DFT results

Compound	Symmetry	System	Theory	Result
C8H18Cu2I2N2	P21/c	-	r2SCAN+rVV10	electrons per atom (filled shells, C 2p) 2.9; band centre from the valence band top (filled shells, C 2p) -6.49 eV; electrons per atom (filled shells, I 5p) 5.5; band centre from the valence band top (filled shells, I 5p) -2.74 eV
La3RhSn3Ge2	P-62m, No. 189	119Sn Mössbauer spectrum	r2SCAN meta-GGA	isomer shift against CaSnO3 or SnO2 (Sn) 2.08 mm/s; quadrupole splitting (Sn) 1.25 mm/s; field gradient Vzz (Sn) -14.7 ×10²¹ V/m²; field gradient's asymmetry (Sn) 0.37
Sc2ZrRh3	P4/mmm, No. 123	-	r2SCAN meta-GGA	interband ε2 (3 eV) 7.9; interband ε2 (5 eV) 14
RbHgIF2	P21/m, No. 11	-	HSE06 hybrid DFT	calculated least direct gap 3.34 eV; calculated band gap with spin-orbit coupling 3.01 eV; calculated least direct gap with spin-orbit coupling 3.01 eV